Simulation summary

Formula  Space group  Case  Functional  Remark  Result
HfO₂/SiO₂ on s-Si₀.₅Ge₀.₅(001) (pseudomorphic to Si)  -  O atom (bonded to 2 Si at 1.62 to 1.64 Å with an angle of 150°; 2.0 Å from the defect's centre; at the Si0.5Ge0.5/SiO2 interface at the channel's lower face) at a Si dangling bond (backed by one Ge, one O and one Si) with added F (charge 0; 0.2 Å into the amorphous SiO2 from the Si0.5Ge0.5/SiO2 interface at the channel's lower face) in a stack  r²SCAN ΔSCF on HSE06 geometries  atoms' shifts narrowly missed their lab check; one small model of the interface; the alloy is an ordered stand-in  EB(O 1s, with defect) − EB(O 1s, same atom without defect) 0.15 eV
gaseous MoSCl2  -  name: dichlorosulfidomolybdenum  G0W0@ωB97X-D3(BJ)//ωB97X-D3(BJ)  not checked against measurements  binding energy of occupied level 13 counted down from the HOMO, degenerate levels counted once 21.4 eV; binding energy of occupied level 14 counted down from the HOMO, degenerate levels counted once 24.9 eV
2H-AlN  -  Hf_{Al}-B_{Al} pair, charge 0, spin 1/2, about C1 symmetry, nucleus: Al with 4 N at 1.85 to 1.90 Å, 3.26 Å from the atom with the most spin  HSE06 hybrid DFT  the isotropic part lacks core polarization  smallest-magnitude principal value of the ²⁷Al hyperfine tensor 45.9 MHz; principal ²⁷Al hyperfine coupling of second-largest magnitude 46.1 MHz; largest-magnitude principal value of the ²⁷Al hyperfine tensor 53.3 MHz
TaB₂  P6/mmm, no. 191  sodium diffusion via vacancies, on the Ta sublattice, in a pair with one Ta vacancy  PBEsol on r²SCAN geometries  the same calculation in r2SCAN missed its lab check; a structure wasn't relaxed in its final electronic state  activation energy for diffusion with a frozen-in vacancy concentration 6.90 eV
monoclinic HfO₂  -  Cuᵢ-N_{O} pair, defect charge +1, S = 1/2, O position (3 × Hf, d_avg = 2.08 Å), ~C1 point symmetry  r²SCAN on HSE06 geometries  -  combined contribution of all copper atoms to the net spin magnetisation 0.51 electrons; combined contribution of all hafnium atoms to the net spin magnetisation 0.01 electrons; combined contribution of all nitrogen atoms to the net spin magnetisation 0.16 electrons; combined contribution of all oxygen atoms to the net spin magnetisation 0.32 electrons
In-Ga-Zn oxide (amorphous, 5:1:6 metal atomic ratio)  -  O atom (bonded to 2 In and 2 Zn; 2.83 Å from the defect) at an O vacancy (charge 0; the missing O was bonded to 4 Zn; nearest metals Zn at 1.5 Å, Zn at 1.6 Å, Zn at 1.7 Å, Zn at 2.9 Å and Zn at 3.2 Å)  LAK on r²SCAN geometries  such values missed their lab check; a learned potential made the glass  C_Q (e²qQ/h) of ¹⁷O 2.02 MHz
substitutional N on an O site near the amorphous Al₂O₃/amorphous InGa₃Zn₂O₈ interface  -  site in the amorphous Al₂O₃ film, 5.2 Å off interface 1, CN = 4 (Al)  HSE06 hybrid DFT  one site in one model; includes a wider rearrangement of the stack; not converged with the cell's size; this method missed its lab check; includes rebonding  configuration-coordinate difference ΔQ between the +5 and +3 charge states 19.6 amu^½ Å
thermal ALD of Mo2N on Mo/N-terminated β-Mo2N(001) from Mo((CH3)3CN)2(N(CH3)2)2, then (CH3)3CNH2  -  doses: 10 Pa for 2 s then 100 Pa for 10 s, with 5 s purges  a mean-field microkinetic model on RPBE//rev-vdW-DF2 (worse than guessing on published processes)  this model missed its lab check; the model lacks some of a nitride's states, so a lack of growth may be false; the model has no sink for the precursor's carbon, so any that stays limits growth; saturation is unsure, as dense layers rebuild the surface; no growth of Mo2N; that may be false, as this functional puts deposition too far uphill  net Mo growth per cycle at 100 °C 0.00 atoms/nm²; net N growth per cycle at 100 °C 0.00 atoms/nm²; net Mo growth per cycle at 200 °C 0.00 atoms/nm²; net N growth per cycle at 200 °C 0.00 atoms/nm²